DFT results

## TiPbO2Te (Pmm2, No. 25)
revPBE results
DOS near E_F (about ±0.2 eV): 0.107 states/eV per atom

## MgCu2-type Al2Sc
PBEsol results
DOS near E_F (about ±0.2 eV): 0.634 states/eV per atom

## Cr2SrBaO6 (Fm-3m, No. 225), +1% equibiaxial strain in (001)
PBE results
DOS near E_F (about ±0.2 eV): 0.743 states/eV per atom

## GaScN2 (P4/mmm, No. 123), fixed ScInN2 cell
r²SCAN results
remark: doubtful
DOS near E_F (about ±0.2 eV): 0.045 states/eV per atom

## WHfO4 (P4/mmm, No. 123), (110) plane strained biaxially by +3%, remaining dimensions unchanged
rSCAN results
DOS near E_F (about ±0.2 eV): 0.782 states/eV per atom

## Bi2AlPbLi (Pmmm, No. 47), +1.2% equibiaxial strain in (001)
PBEsol results
remark: doubtful: the k-mesh, or the interpolation on it, may be too coarse
DOS near E_F (about ±0.2 eV): 0.537 states/eV per atom

## Cu3AgNi2 (Pm, No. 6), +1.2% equibiaxial strain in (001)
LAK results
DOS near E_F (about ±0.2 eV): 0.593 states/eV per atom

## C15 Zn2Zr (Fd-3m, No. 227), uniaxially strained by -1% along [001]
PBE results
DOS near E_F (about ±0.2 eV): 1.224 states/eV per atom

## Al2NiRh (P4/mmm, No. 123), +2.4% axial strain along [001] at fixed cross-section
PBEsol results
DOS near E_F (about ±0.2 eV): 0.421 states/eV per atom
mean carrier speed at the Fermi energy: 4.701 10⁵ m/s
ΔE vs. the undeformed cell: 5.163 meV/atom
applied uniaxial stress (σ > 0 for tension): 5.399 GPa

## CoPd3Ni2Si3 (I-4m2), at 3 GPa
PBEsol results
DOS near E_F (about ±0.2 eV): 0.650 states/eV per atom

## LaY (P3m1), +2.25% shear strain between [1-100] and [11-20]
PBE results
DOS near E_F (about ±0.2 eV): 1.570 states/eV per atom
ΔE vs. the undeformed cell: 0.963 meV/atom
tangential stress: 0.412 GPa

## Ni4GeSi3 (Pm, No. 6)
PBEsol results
DOS near E_F (about ±0.2 eV): 0.266 states/eV per atom

## Zr2SnCGe2 (I-4m2, No. 119)
RPBE results
remark: doubtful
DOS near E_F (about ±0.2 eV): 0.439 states/eV per atom

## CrWSi4 (Cmmm, No. 65), -1.6% equibiaxial strain in (001)
r²SCAN results
DOS near E_F (about ±0.2 eV): 0.074 states/eV per atom

## HfFe2SrO6 (R32, No. 155), fixed SrAl2HfO6 cell
r²SCAN results
DOS near E_F (about ±0.2 eV): 0.428 states/eV per atom
spin polarisation of the electronic states near the Fermi level: -48.33 %
maximum site-projected spin moment: 3.525 μ_B

## Pd3Bi2AlCl2 (I-4m2), at 2 GPa
r2SCAN+rVV10 results
DOS near E_F (about ±0.2 eV): 0.286 states/eV per atom